| Crystal | Symmetry | Theory | Result |
|---|---|---|---|
| TiTaSe | P4/nmm, tetragonal | r²SCAN+rVV10 | absolute value of the nuclear quadrupole coupling constant of tantalum 1178 MHz; highest-frequency Ta NQR line 252 MHz; principal EFG component V_zz at the Se site 5.33 ×10²¹ V/m²; asymmetry parameter of the electric field gradient at Se 0.00 |
| Na2InGa3I6 | C2/m | r²SCAN+rVV10 | absolute value of the nuclear quadrupole coupling constant of indium 36.1 MHz; highest-frequency In NQR line 5.89 MHz |
| BaCo2Al3 | Cmcm, orthorhombic | r2SCAN | absolute value of the nuclear quadrupole coupling constant of cobalt 19.1 MHz; highest-frequency Co NQR line 4.02 MHz |
| Ca5Pd2Sb | I4/mcm, tetragonal | r2SCAN | absolute value of the nuclear quadrupole coupling constant of antimony 36.3 MHz; highest-frequency Sb NQR line 10.9 MHz |
| SrMgRhSn2 | P4/nmm | r2SCAN | absolute value of the nuclear quadrupole coupling constant of magnesium 2.32 MHz; highest-frequency Mg NQR line 0.695 MHz; principal EFG component V_zz at the Rh site -2.11 ×10²¹ V/m²; asymmetry parameter of the electric field gradient at Rh 0.00 |
| Cs4Bi2MnCl12 | R-3m, rhombohedral | r²SCAN+U+rVV10 | absolute value of the nuclear quadrupole coupling constant of manganese 0.488 MHz; highest-frequency Mn NQR line 0.146 MHz |
| Ba3In2MoO9 | P-3m1 | r2SCAN | absolute value of the nuclear quadrupole coupling constant of molybdenum 1.10 MHz; highest-frequency Mo NQR line 0.329 MHz |
| CsNaTl2Cl4 | Imma, orthorhombic | r²SCAN+rVV10 | absolute value of the nuclear quadrupole coupling constant of sodium 1.32 MHz; highest-frequency Na NQR line 0.670 MHz |
| CaBi2O(BO3)2 | Pnma, orthorhombic | r²SCAN+rVV10 | absolute value of the nuclear quadrupole coupling constant of bismuth 505 MHz; highest-frequency Bi NQR line 82.8 MHz; principal EFG component V_zz at the B site 3.10 ×10²¹ V/m²; asymmetry parameter of the electric field gradient at B 0.24; absolute value of the nuclear quadrupole coupling constant of boron 3.04 MHz; highest-frequency B NQR line 1.53 MHz |
| NiRuRh6 | P4/mmm, tetragonal | r2SCAN | absolute value of the nuclear quadrupole coupling constant of ruthenium 6.33 MHz; highest-frequency Ru NQR line 1.81 MHz |
| Sc2Au6Zn | P42/mnm | r2SCAN | absolute value of the nuclear quadrupole coupling constant of zinc 5.79 MHz; highest-frequency Zn NQR line 1.61 MHz |
| ScMoGe | P4/nmm, tetragonal | r2SCAN | absolute value of the nuclear quadrupole coupling constant of germanium 11.8 MHz; highest-frequency Ge NQR line 1.96 MHz |